Calculated properties

DFT-r2SCAN gives Cd on Rh's site in RhAl (space group Pm-3m) (rich limits set by the pure elements or spontaneous vacancies, ignoring other compounds) (remark: not checked against measurements; may not be converged with the cell's size) a Cd impurity formation energy in the Rh-rich limit, referenced to bulk Cd of 3.74 eV and a Cd impurity formation energy in the Al-rich limit, referenced to bulk Cd of 1.96 eV.
HSE06 on r2SCAN geometries gives an added Ir atom in a-Al2SiO5 (charge +2, Fermi level at mid-gap, mean over cells' lowest sites) (remark: not checked against measurements; a learned potential made the glass) a solution energy referenced to the isolated Ir atom of -1.89 eV.
r2SCAN+rVV10 gives one N2 molecule in amorphous CaMgSi2O6 (at one cell's lowest site, centred 2.71 Å from the nearest atom of the undisturbed glass, closest contact N to Mg 2.64 Å) (remark: not checked against measurements; a learned potential made the glass) a binding energy of the dissolved species in the host (free gas as zero, negative if bound) of -0.39 eV and a zero-point energy correction to the solution energy of 0.05 eV.
optB86b-vdW on r2SCAN geometries gives a Cr-for-Ta substitution in TiTaN2 (space group I41/amd) (an ordered alloy) (remark: not checked against measurements) a defect formation energy of dissolved Cr, chemical potentials fixed by bulk Cr and bulk Ta of 1.36 eV.
RPBE on r2SCAN geometries predicts that a Fe-for-Ir substitution in iridium dioxide (space group P42/mnm) (remark: not checked against measurements) has a defect formation energy of dissolved Fe, chemical potentials fixed by bulk Fe and bulk Ir of -1.33 eV.
RPBE on r2SCAN geometries predicts that an Ag-for-Ni substitution in Ni2Al3 (space group P-3m1) (rich limits set by the pure elements or spontaneous vacancies, ignoring other compounds) (remark: not checked against measurements) has an Ag impurity formation energy in the Ni-rich limit, referenced to bulk Ag of 1.68 eV and an Ag impurity formation energy in the Al-rich limit, referenced to bulk Ag of 0.19 eV.
DFT-r2SCAN predicts that a Fe-for-C substitution in tungsten monocarbide (space group P-6m2) (remark: not checked against measurements) has a Fe impurity formation energy, referenced to bulk Fe and diamond of 6.80 eV.
DFT-r2SCAN predicts that a Rh-for-Nb substitution in niobium diboride (space group P6/mmm) (remark: not checked against measurements; the ideal crystal is unstable in this method) has a defect formation energy of dissolved Rh, chemical potentials fixed by bulk Rh and bulk Nb of 2.34 eV.
r2SCAN+rVV10 on rescaled r2SCAN geometries predicts that the bound F–vacancy pair, with the vacancy on the Ni site, in nickel disilicide (space group Fm-3m) (F next to 2 Si, one Si atom moved from its own site to a site of Ni, including the vacancy's formation, F taken from HF with release of H2, removed Ni referred to the pure element) (remark: not checked against measurements) has a heat of solution without zero-point correction of 4.10 eV and a zero-point-corrected dissolution energy (zero-point term from r²SCAN) of 4.04 eV.
optB86b-vdW on r2SCAN geometries gives Zr on Mo's site in Mo3Si (space group Pm-3n) (rich limits set by the pure elements or spontaneous vacancies, ignoring other compounds) (remark: not checked against measurements) a Zr impurity formation energy in the Mo-rich limit, referenced to bulk Zr of -0.15 eV and a Zr impurity formation energy in the Si-rich limit, referenced to bulk Zr of -0.55 eV.
rev-vdW-DF2 on r2SCAN+rVV10 geometries gives one N2 molecule in hydrogenated silicon-rich silicon nitride (SRN, a-SiN:H, H atomic fraction 13%) represented by Si52N56H16 (at one cell's lowest site, centred 2.54 Å from the nearest atom of the undisturbed glass, closest contact N to H 2.44 Å) (remark: not checked against measurements; the glass is a bond-switching model; for the intact gas, which may also react with the glass) a binding energy of the dissolved species in the host (free gas as zero, negative if bound) of -0.15 eV.
RPBE on r2SCAN geometries predicts that a Bi-for-Al substitution in Ti2AlC (space group P63/mmc) (remark: not checked against measurements) has a defect formation energy of dissolved Bi, chemical potentials fixed by bulk Bi and bulk Al of 0.00 eV.
PBEsol on r2SCAN geometries gives an extra Sn atom in phosphosilicate glass with one P to eight Si (charge +2, Fermi level at mid-gap, mean over cells' lowest sites) (remark: not checked against measurements; the glass is a bond-switching model) a solution energy with respect to elemental bulk Sn of 2.17 eV and a solution energy referenced to the isolated Sn atom of -1.40 eV.
optB86b-vdW on r2SCAN geometries gives Fe on Ti's site in TiC (space group Fm-3m) (remark: not checked against measurements) a defect formation energy of dissolved Fe, chemical potentials fixed by bulk Fe and bulk Ti of 3.54 eV.
PBEsol on r2SCAN geometries predicts that a Ca-for-Ta substitution in tantalum mononitride (space group P-6m2) (remark: not checked against measurements; a structure wasn't relaxed in its final electronic state) has a defect formation energy of dissolved Ca, chemical potentials fixed by bulk Ca and bulk Ta of 2.78 eV.
optB86b-vdW on r2SCAN geometries predicts that a Re-for-Sc substitution in scandium trialuminide (space group Pm-3m) (rich limits set by the pure elements or spontaneous vacancies, ignoring other compounds) (remark: not checked against measurements) has a Re impurity formation energy in the Al-rich limit, referenced to bulk Re of 0.72 eV and a Re impurity formation energy in the Sc-rich limit, referenced to bulk Re of 2.64 eV.